{"formula": "amorphous InGaZnO4 of low density (5.24 g/cm³)", "case": "H atom (neighbours Ga at 1.60 Å (which has 3 O), Zn at 1.93 Å (3 O); nearest O at 2.69 and 2.72 Å) at an O vacancy holding two H (charge +1; as two H on metals; the missing O was bonded to 2 Ga and 2 Zn; nearest metals Ga at 1.8 Å, Zn at 2.1 Å, Ga at 2.7 Å, Zn at 3.0 Å and Zn at 3.6 Å)", "xc": "r2SCAN meta-GGA", "remark": "a learned potential made the glass; the structure isn't a minimum in HSE06; this form is never the stable one in HSE06", "s-orbital spin population in the atom's PAW sphere [electrons]": 0.002}
{"formula": "amorphous InGaZnO_x (In/Ga/Zn molar ratio 4/1/1)", "case": "In atom (neighbours O at 2.07, 2.12, 2.13, 2.13 and 2.32 Å; nearest metal Zn at 3.10 Å; 4.06 Å from the defect) at an O vacancy (charge +1; the missing O was bonded to 2 In and 1 Ga; nearest metals In at 1.9 Å, In at 2.0 Å, Ga at 2.8 Å, In at 3.2 Å and In at 4.0 Å)", "xc": "r2SCAN meta-GGA", "remark": "a learned potential made the glass; it may ionize in a larger cell; this form is never the stable one in HSE06", "s-orbital spin population in the atom's PAW sphere [electrons]": 0.004, "p-electron spin moment of the atom within its PAW sphere [electrons]": 0.002, "l = 2 spin population in the atom's PAW augmentation sphere [electrons]": 0.001}
{"formula": "a-InGaO (In:Ga = 1:2)", "case": "O atom (neighbours Ga at 1.91 Å (which has 4 O), Ga at 1.91 Å (4 O), Ga at 1.94 Å (5 O); 2.4 Å from the defect) at an O vacancy holding two H (charge +1; as two H on metals; the missing O was bonded to 1 In and 2 Ga; nearest metals Ga at 1.8 Å, In at 2.4 Å, In at 3.1 Å, Ga at 3.3 Å and Ga at 3.4 Å)", "xc": "HSE06 on r²SCAN geometries", "remark": "a learned potential made the glass; this form is never the stable one in HSE06", "s-orbital spin population in the atom's PAW sphere [electrons]": 0.003, "p-electron spin moment of the atom within its PAW sphere [electrons]": 0.026}
{"formula": "Ga₂O₃ (amorphous)", "case": "Ga atom (neighbours O at 1.89, 1.89, 1.90, 1.93 and 1.95 Å; nearest metal Ga at 2.84 Å; 5.24 Å from the defect) at interstitial H (charge 0; as a hydroxyl; nearest metals Ga at 2.1 Å, Ga at 2.5 Å, Ga at 2.6 Å, Ga at 3.0 Å and Ga at 3.0 Å)", "xc": "LAK on r²SCAN geometries", "remark": "a learned potential made the glass; it may ionize in a larger cell; this form is never the stable one in HSE06", "s-orbital spin population in the atom's PAW sphere [electrons]": 0.004, "p-electron spin moment of the atom within its PAW sphere [electrons]": 0.001, "l = 2 spin population in the atom's PAW augmentation sphere [electrons]": 0.000}
{"formula": "a-InGaO (In:Ga = 1:1)", "case": "In atom (neighbours O at 2.04, 2.16, 2.16 and 2.17 Å; nearest metal Ga at 3.41 Å; 2.03 Å from the defect) at an O vacancy (charge +1; the missing O was bonded to 3 In; nearest metals In at 2.0 Å, In at 2.0 Å, In at 2.4 Å, Ga at 3.2 Å and In at 3.5 Å)", "xc": "HSE06 on r²SCAN geometries", "remark": "a learned potential made the glass; this form is never the stable one in HSE06", "s-orbital spin population in the atom's PAW sphere [electrons]": 0.052, "p-electron spin moment of the atom within its PAW sphere [electrons]": 0.026, "l = 2 spin population in the atom's PAW augmentation sphere [electrons]": 0.007}
{"formula": "amorphous InGaZnO_x (In/Ga/Zn molar ratio 1/3/6)", "case": "Zn atom (neighbours O at 1.85, 1.86 and 1.98 Å; nearest metal Zn at 2.73 Å; 2.29 Å from the defect) at an O vacancy (charge +1; the missing O was bonded to 1 Ga and 2 Zn; nearest metals Zn at 1.7 Å, Ga at 1.7 Å, Zn at 2.3 Å, Zn at 2.6 Å and Ga at 3.3 Å)", "xc": "LAK on r²SCAN geometries", "remark": "a learned potential made the glass; this form is never the stable one in HSE06", "s-orbital spin population in the atom's PAW sphere [electrons]": -0.002, "p-electron spin moment of the atom within its PAW sphere [electrons]": -0.001, "l = 2 spin population in the atom's PAW augmentation sphere [electrons]": 0.005}
{"formula": "amorphous InGaZnO_x (In/Ga/Zn molar ratio 3/1/1)", "case": "In atom (neighbours O at 2.09, 2.10, 2.16, 2.17 and 2.17 Å; nearest metal In at 3.22 Å; 2.23 Å from the defect) at an O vacancy (charge +1; the missing O was bonded to 2 In and 1 Ga; nearest metals Ga at 1.9 Å, In at 2.2 Å, In at 2.6 Å, In at 3.5 Å and In at 3.7 Å)", "xc": "LAK on r²SCAN geometries", "remark": "a learned potential made the glass; it may ionize in a larger cell; this form is never the stable one in HSE06", "s-orbital spin population in the atom's PAW sphere [electrons]": 0.006, "p-electron spin moment of the atom within its PAW sphere [electrons]": 0.003, "l = 2 spin population in the atom's PAW augmentation sphere [electrons]": 0.004}
{"formula": "amorphous Ga-Zn oxide (Ga:Zn = 2:1)", "case": "O atom (neighbours Ga at 1.84 Å (which has 3 O), Ga at 1.93 Å (5 O), Zn at 2.09 Å (4 O); 3.57 Å from the defect) at an O vacancy (charge +1; the missing O was bonded to 2 Ga and 2 Zn; nearest metals Ga at 2.2 Å, Ga at 2.3 Å, Zn at 2.4 Å, Zn at 2.6 Å and Ga at 3.5 Å)", "xc": "HSE06 on r²SCAN geometries", "remark": "a learned potential made the glass; this form is never the stable one in HSE06", "s-orbital spin population in the atom's PAW sphere [electrons]": 0.007, "p-electron spin moment of the atom within its PAW sphere [electrons]": 0.101}
{"formula": "a-InZnO (In:Zn = 1:1)", "case": "H atom (neighbours Zn at 1.77 Å (which has 4 O), In at 1.84 Å (4 O); nearest O at 2.38 and 2.39 Å) at an O vacancy holding one H (charge 0; as H on metal; the missing O was bonded to 2 In and 2 Zn; nearest metals In at 2.0 Å, Zn at 2.1 Å, In at 2.2 Å, Zn at 2.3 Å and Zn at 3.0 Å)", "xc": "r2SCAN meta-GGA", "remark": "a learned potential made the glass; it may ionize in a larger cell; this form is never the stable one in HSE06", "s-orbital spin population in the atom's PAW sphere [electrons]": 0.006}
{"formula": "a-GaZnO (Ga:Zn = 1:1)", "case": "Ga atom (neighbours O at 1.82, 1.83, 1.83 and 1.88 Å; nearest metal Ga at 3.03 Å; 2.47 Å from the defect) at interstitial H (charge 0; as H on metal; nearest metals Zn at 1.8 Å, Zn at 1.9 Å, Ga at 2.5 Å, Ga at 3.2 Å and Zn at 3.5 Å)", "xc": "HSE06 on r²SCAN geometries", "remark": "a learned potential made the glass; the structure isn't a minimum in HSE06; this form is never the stable one in HSE06", "s-orbital spin population in the atom's PAW sphere [electrons]": -0.002, "p-electron spin moment of the atom within its PAW sphere [electrons]": -0.004, "l = 2 spin population in the atom's PAW augmentation sphere [electrons]": -0.001}
{"formula": "amorphous InGaZnO_x (In/Ga/Zn molar ratio 1/4/1)", "case": "In atom (neighbours O at 2.05, 2.11, 2.12, 2.15 and 2.28 Å; nearest metal Ga at 3.01 Å; 2.59 Å from the defect) at an O vacancy (charge +1; the missing O was bonded to 3 In and 1 Ga; nearest metals Ga at 1.9 Å, In at 2.3 Å, In at 2.6 Å, In at 2.6 Å and Ga at 3.2 Å)", "xc": "LAK on r²SCAN geometries", "remark": "a learned potential made the glass; this form is never the stable one in HSE06", "s-orbital spin population in the atom's PAW sphere [electrons]": 0.003, "p-electron spin moment of the atom within its PAW sphere [electrons]": -0.001, "l = 2 spin population in the atom's PAW augmentation sphere [electrons]": 0.001}
{"formula": "a-GaZnO (Ga:Zn = 1:2)", "case": "Ga atom (neighbours O at 1.81, 1.83, 1.86 and 1.91 Å; nearest metal Zn at 2.91 Å; 3.21 Å from the defect) at interstitial H (charge 0; as H on metal; nearest metals Zn at 1.7 Å, Zn at 1.9 Å, Zn at 2.9 Å, Zn at 3.0 Å and Ga at 3.1 Å)", "xc": "LAK on r²SCAN geometries", "remark": "a learned potential made the glass; this form is never the stable one in HSE06", "s-orbital spin population in the atom's PAW sphere [electrons]": -0.002, "p-electron spin moment of the atom within its PAW sphere [electrons]": -0.002, "l = 2 spin population in the atom's PAW augmentation sphere [electrons]": 0.002}
{"formula": "amorphous In-Ga-Zn oxide (In:Ga:Zn = 1:1:2)", "case": "Zn atom (neighbours O at 1.85, 1.92 and 2.02 Å; H at 1.65 Å; nearest metal Zn at 2.85 Å; 1.65 Å from the defect) at interstitial H (charge 0; as H on metal; nearest metals Zn at 1.6 Å, Zn at 2.1 Å, Zn at 2.8 Å, Zn at 3.2 Å and In at 3.3 Å)", "xc": "LAK on r²SCAN geometries", "remark": "a learned potential made the glass; the structure isn't a minimum in HSE06; this form is never the stable one in HSE06", "s-orbital spin population in the atom's PAW sphere [electrons]": 0.000, "p-electron spin moment of the atom within its PAW sphere [electrons]": 0.014, "l = 2 spin population in the atom's PAW augmentation sphere [electrons]": 0.117}
{"formula": "amorphous In-Ga-Zn oxide (In:Ga:Zn = 2:1:2)", "case": "In atom (neighbours O at 2.06, 2.15, 2.19, 2.19, 2.33 and 2.60 Å; nearest metal Ga at 3.02 Å; 4.52 Å from the defect) at an O vacancy (charge +1; the missing O was bonded to 3 In and 1 Ga; nearest metals Ga at 1.8 Å, In at 2.4 Å, In at 2.4 Å, In at 2.5 Å and Ga at 3.6 Å)", "xc": "r2SCAN meta-GGA", "remark": "a learned potential made the glass; this form is never the stable one in HSE06", "s-orbital spin population in the atom's PAW sphere [electrons]": 0.003, "p-electron spin moment of the atom within its PAW sphere [electrons]": 0.000, "l = 2 spin population in the atom's PAW augmentation sphere [electrons]": 0.000}
{"formula": "a-GaZnO (Ga:Zn = 1:5)", "case": "Zn atom (neighbours O at 1.93, 2.05, 2.12 and 2.13 Å; H at 1.70 Å; nearest metal Zn at 3.04 Å; 1.7 Å from the defect) at interstitial H (charge 0; as H on metal; nearest metals Zn at 1.7 Å, Zn at 1.7 Å, Ga at 2.9 Å, Zn at 3.0 Å and Zn at 3.1 Å)", "xc": "HSE06 on r²SCAN geometries", "remark": "a learned potential made the glass; the structure isn't a minimum in HSE06; this form is never the stable one in HSE06", "s-orbital spin population in the atom's PAW sphere [electrons]": -0.012, "p-electron spin moment of the atom within its PAW sphere [electrons]": -0.014, "l = 2 spin population in the atom's PAW augmentation sphere [electrons]": 0.098}
{"formula": "amorphous In-Zn oxide (In:Zn = 1:5)", "case": "Zn atom (neighbours O at 1.91, 1.96, 2.02 and 2.18 Å; H at 1.74 Å; nearest metal Zn at 2.65 Å; 1.74 Å from the defect) at interstitial H (charge 0; as H on metal; nearest metals Zn at 1.7 Å, Zn at 2.2 Å, Zn at 2.6 Å, In at 2.6 Å and Zn at 2.6 Å)", "xc": "r2SCAN meta-GGA", "remark": "a learned potential made the glass; this form is never the stable one in HSE06", "s-orbital spin population in the atom's PAW sphere [electrons]": 0.001, "p-electron spin moment of the atom within its PAW sphere [electrons]": 0.004, "l = 2 spin population in the atom's PAW augmentation sphere [electrons]": 0.060}
{"formula": "amorphous InGaZnO_x (In/Ga/Zn molar ratio 3/2/1)", "case": "In atom (neighbours O at 2.05, 2.07, 2.23 and 2.52 Å; nearest metal Ga at 2.96 Å; 2.4 Å from the defect) with the most spin in its sphere at an O vacancy holding one H (charge 0; as H on metal; the missing O was bonded to 2 In, 1 Ga and 1 Zn; nearest metals Ga at 1.9 Å, In at 2.4 Å, Zn at 2.5 Å, In at 2.6 Å and In at 3.6 Å)", "xc": "HSE06 on r²SCAN geometries", "remark": "a learned potential made the glass; it may ionize in a larger cell; this form is never the stable one in HSE06", "s-orbital spin population in the atom's PAW sphere [electrons]": 0.188, "p-electron spin moment of the atom within its PAW sphere [electrons]": 0.100, "l = 2 spin population in the atom's PAW augmentation sphere [electrons]": 0.004}
{"formula": "a-InGaO (In:Ga = 1:5)", "case": "O atom (neighbours Ga at 1.89 Å (which has 4 O), Ga at 1.95 Å (3 O), Ga at 2.02 Å (5 O); 2.61 Å from the defect) at an O vacancy (charge +1; the missing O was bonded to 3 Ga; nearest metals Ga at 1.8 Å, Ga at 2.2 Å, Ga at 2.2 Å, Ga at 2.7 Å and Ga at 3.4 Å)", "xc": "HSE06 on r²SCAN geometries", "remark": "a learned potential made the glass; this form is never the stable one in HSE06", "s-orbital spin population in the atom's PAW sphere [electrons]": 0.009, "p-electron spin moment of the atom within its PAW sphere [electrons]": 0.048}
{"formula": "amorphous Ga-Zn oxide (Ga:Zn = 5:1)", "case": "Ga atom (neighbours O at 1.85, 1.89 and 1.91 Å; nearest metal Ga at 3.04 Å; 1.89 Å from the defect) with the most spin in its sphere at an O vacancy (charge +1; the missing O was bonded to 2 Ga and 1 Zn; nearest metals Ga at 1.9 Å, Ga at 2.0 Å, Zn at 2.5 Å, Ga at 3.0 Å and Ga at 3.2 Å)", "xc": "r2SCAN meta-GGA", "remark": "a learned potential made the glass; this form is never the stable one in HSE06", "s-orbital spin population in the atom's PAW sphere [electrons]": 0.100, "p-electron spin moment of the atom within its PAW sphere [electrons]": 0.085, "l = 2 spin population in the atom's PAW augmentation sphere [electrons]": 0.015}
{"formula": "a-InGaO (In:Ga = 2:1)", "case": "In atom (neighbours O at 2.04, 2.11, 2.16, 2.16 and 2.18 Å; nearest metal Ga at 3.09 Å; 2.27 Å from the defect) at an O vacancy (charge +1; the missing O was bonded to 2 In and 2 Ga; nearest metals In at 1.8 Å, Ga at 2.0 Å, In at 2.3 Å, Ga at 2.8 Å and Ga at 3.4 Å)", "xc": "LAK on r²SCAN geometries", "remark": "a learned potential made the glass; it may ionize in a larger cell; this form is never the stable one in HSE06", "s-orbital spin population in the atom's PAW sphere [electrons]": 0.011, "p-electron spin moment of the atom within its PAW sphere [electrons]": 0.013, "l = 2 spin population in the atom's PAW augmentation sphere [electrons]": 0.008}
{"formula": "amorphous In-Ga-Zn oxide (In:Ga:Zn = 1:2:1)", "case": "In atom (neighbours O at 2.14, 2.15, 2.22 and 2.30 Å; nearest metal Zn at 2.96 Å; 2.39 Å from the defect) with the most spin in its sphere at an O vacancy (charge +1; the missing O was bonded to 3 In and 1 Ga; nearest metals In at 2.4 Å, In at 2.4 Å, In at 2.6 Å, Ga at 2.9 Å and Zn at 3.1 Å)", "xc": "LAK on r²SCAN geometries", "remark": "a learned potential made the glass; it may ionize in a larger cell; this form is never the stable one in HSE06", "s-orbital spin population in the atom's PAW sphere [electrons]": 0.173, "p-electron spin moment of the atom within its PAW sphere [electrons]": 0.044, "l = 2 spin population in the atom's PAW augmentation sphere [electrons]": -0.003}
{"formula": "amorphous InGaZnO_x (In/Ga/Zn molar ratio 1/1/4)", "case": "In atom (neighbours O at 2.12, 2.15, 2.18 and 2.22 Å; nearest metal Zn at 3.06 Å; 1.7 Å from the defect) with the most spin in its sphere at an O vacancy (charge +1; the missing O was bonded to 2 In and 2 Zn; nearest metals In at 1.7 Å, Zn at 2.0 Å, Zn at 2.3 Å, Ga at 3.0 Å and In at 3.1 Å)", "xc": "LAK on r²SCAN geometries", "remark": "a learned potential made the glass; this form is never the stable one in HSE06", "s-orbital spin population in the atom's PAW sphere [electrons]": 0.083, "p-electron spin moment of the atom within its PAW sphere [electrons]": 0.076, "l = 2 spin population in the atom's PAW augmentation sphere [electrons]": 0.007}
{"formula": "a-InGaO (In:Ga = 3:1)", "case": "In atom (neighbours O at 2.03, 2.03, 2.10 and 2.13 Å; nearest metal Ga at 3.12 Å; 5.31 Å from the defect) at an O vacancy (charge +1; the missing O was bonded to 2 In and 1 Ga; nearest metals Ga at 2.0 Å, In at 2.3 Å, In at 2.4 Å, Ga at 2.9 Å and In at 3.5 Å)", "xc": "HSE06 on r²SCAN geometries", "remark": "a learned potential made the glass; it may ionize in a larger cell; this form is never the stable one in HSE06", "s-orbital spin population in the atom's PAW sphere [electrons]": 0.007, "p-electron spin moment of the atom within its PAW sphere [electrons]": 0.001, "l = 2 spin population in the atom's PAW augmentation sphere [electrons]": 0.001}
{"formula": "amorphous InGaZnO_x (In/Ga/Zn molar ratio 5/1/6)", "case": "O atom (neighbours Ga at 1.82 Å (which has 3 O), Zn at 1.94 Å (4 O), Zn at 1.96 Å (4 O); 3.13 Å from the defect) at an O vacancy holding one H (charge 0; as H on metal; the missing O was bonded to 3 In and 1 Ga; nearest metals In at 2.2 Å, Ga at 2.5 Å, In at 2.7 Å, In at 2.9 Å and Zn at 3.4 Å)", "xc": "r2SCAN meta-GGA", "remark": "a learned potential made the glass; it may ionize in a larger cell; this form is never the stable one in HSE06", "s-orbital spin population in the atom's PAW sphere [electrons]": 0.007, "p-electron spin moment of the atom within its PAW sphere [electrons]": 0.064}
{"formula": "amorphous In-Ga-Zn oxide (In:Ga:Zn = 2:3:1)", "case": "In atom (neighbours O at 2.07, 2.07, 2.16, 2.19 and 2.26 Å; nearest metal Ga at 3.02 Å; 2.3 Å from the defect) at an O vacancy (charge +1; the missing O was bonded to 1 In and 2 Ga; nearest metals Ga at 1.8 Å, In at 2.3 Å, Ga at 2.6 Å, Ga at 3.4 Å and Ga at 3.8 Å)", "xc": "r2SCAN meta-GGA", "remark": "a learned potential made the glass; this form is never the stable one in HSE06", "s-orbital spin population in the atom's PAW sphere [electrons]": 0.012, "p-electron spin moment of the atom within its PAW sphere [electrons]": 0.008, "l = 2 spin population in the atom's PAW augmentation sphere [electrons]": 0.003}
{"formula": "amorphous InGaZnO_x (In/Ga/Zn molar ratio 1/3/2)", "case": "Ga atom (neighbours O at 1.81, 1.84, 1.85 and 1.90 Å; nearest metal Ga at 2.81 Å; 4.28 Å from the defect) at interstitial H (charge 0; as H on metal; nearest metals Zn at 1.7 Å, Ga at 2.8 Å, Ga at 2.8 Å, Zn at 3.0 Å and Zn at 3.1 Å)", "xc": "HSE06 on r²SCAN geometries", "remark": "a learned potential made the glass; the structure isn't a minimum in HSE06; this form is never the stable one in HSE06", "s-orbital spin population in the atom's PAW sphere [electrons]": 0.002, "p-electron spin moment of the atom within its PAW sphere [electrons]": 0.003, "l = 2 spin population in the atom's PAW augmentation sphere [electrons]": 0.001}
{"formula": "amorphous InGaZnO_x (In/Ga/Zn molar ratio 10/1/1)", "case": "In atom (neighbours O at 2.12, 2.15, 2.21, 2.27, 2.29 and 2.38 Å; nearest metal In at 3.39 Å; 5.1 Å from the defect) at an O vacancy (charge +1; the missing O was bonded to 2 Ga and 1 Zn; nearest metals Ga at 1.8 Å, Ga at 1.9 Å, Zn at 2.1 Å, Ga at 3.2 Å and In at 3.5 Å)", "xc": "LAK on r²SCAN geometries", "remark": "a learned potential made the glass; it may ionize in a larger cell; this form is never the stable one in HSE06", "s-orbital spin population in the atom's PAW sphere [electrons]": 0.004, "p-electron spin moment of the atom within its PAW sphere [electrons]": 0.001, "l = 2 spin population in the atom's PAW augmentation sphere [electrons]": 0.000}
{"formula": "amorphous InGaZnO_x (In/Ga/Zn molar ratio 4/2/3)", "case": "In atom (neighbours O at 2.08, 2.13, 2.15, 2.24 and 2.26 Å; nearest metal Zn at 3.05 Å; 5.62 Å from the defect) at an O vacancy (charge +1; the missing O was bonded to 2 In and 2 Zn; nearest metals In at 2.0 Å, Zn at 2.2 Å, Zn at 2.6 Å, In at 3.2 Å and In at 3.5 Å)", "xc": "r2SCAN meta-GGA", "remark": "a learned potential made the glass; it may ionize in a larger cell; this form is never the stable one in HSE06", "s-orbital spin population in the atom's PAW sphere [electrons]": 0.012, "p-electron spin moment of the atom within its PAW sphere [electrons]": 0.006, "l = 2 spin population in the atom's PAW augmentation sphere [electrons]": 0.003}
{"formula": "amorphous In-Zn oxide (In:Zn = 1:3)", "case": "In atom (neighbours O at 2.07, 2.07, 2.16, 2.22 and 2.35 Å; nearest metal Zn at 3.16 Å; 4.99 Å from the defect) at an O vacancy (charge +1; the missing O was bonded to 2 In and 2 Zn; nearest metals Zn at 1.8 Å, In at 2.1 Å, Zn at 2.2 Å, In at 2.9 Å and Zn at 3.0 Å)", "xc": "HSE06 on r²SCAN geometries", "remark": "a learned potential made the glass; it may ionize in a larger cell; this form is never the stable one in HSE06", "s-orbital spin population in the atom's PAW sphere [electrons]": 0.002, "p-electron spin moment of the atom within its PAW sphere [electrons]": 0.002, "l = 2 spin population in the atom's PAW augmentation sphere [electrons]": 0.001}
{"formula": "amorphous InGaZnO_x (In/Ga/Zn molar ratio 2/1/1)", "case": "Zn atom (neighbours O at 1.92, 1.95, 2.06 and 2.07 Å; H at 1.90 Å; nearest metal Zn at 3.04 Å; 1.9 Å from the defect) at interstitial H (charge 0; as H on metal; nearest metals Zn at 1.8 Å, Zn at 1.9 Å, In at 2.0 Å, Zn at 2.4 Å and Ga at 3.2 Å)", "xc": "HSE06 on r²SCAN geometries", "remark": "a learned potential made the glass; this form is never the stable one in HSE06", "s-orbital spin population in the atom's PAW sphere [electrons]": -0.005, "p-electron spin moment of the atom within its PAW sphere [electrons]": -0.003, "l = 2 spin population in the atom's PAW augmentation sphere [electrons]": 0.030}